DFT results

intermetallic Pt2CuZn (#166), (11-20) surface plane, d_slab = 8.3 Å by r²SCAN => work function 4.79 eV
intermetallic LaHg2, (11-20)-oriented slab, t ≈ 8 Å, outermost Hg atoms replaced with Cd by r²SCAN => work function 3.76 eV
intermetallic ZrRuAl (#189), (10-10) surface plane, d_slab = 8.4 Å by r²SCAN+SOC => work function 3.81 eV
intermetallic ZrAu (#123), (1 1 0) surface plane, d_slab = 10.7 Å by HSE06 => work function 3.76 eV
Hf2TaS3Te3, Bi(Te) defect (site 2 of 3) in a sheet, 1 out of 9 by r²SCAN+D3(BJ) (remark: doubtful) => work function 4.59 eV
Zr4InSiC2 (#187), (11-20) surface plane, d_slab = 5.0 Å by r²SCAN => work function 3.39 eV
CaMn2NP (#63), (1 0 0) surface plane, d_slab = 7.1 Å by HSE06 => work function 3.11 eV
intermetallic Y2Au (#62), (0 0 1) surface plane, d_slab = 13.3 Å by HSE06 => work function 2.73 eV
ZrIn2Al (I4/mmm), (100) surface, 4.1 Å film by HSE06 => work function 3.96 eV
intermetallic Y2RuNi (#225), (1 1 0) surface plane, d_slab = 4.7 Å by HSEsol => work function 3.08 eV
intermetallic NbRu2NiAl2 (#38), (0 1 0) surface plane, d_slab = 6.3 Å by vdW-DF3-opt1 => work function 4.75 eV
intermetallic LiTl (#221), (1 1 0) surface plane, d_slab = 12.1 Å by r²SCAN => work function 3.56 eV